DFT results

At the scalar-relativistic r2SCAN level, an isolated system of one neutral vanadium atom and one neutral lead atom (spin treatment: unrestricted, state: lowest found) (remark: spin-contaminated, so the true ground state's may differ) shows a net number of unpaired spins (2 Å apart) of 3 and a net number of unpaired spins (2.2 Å apart) of 3.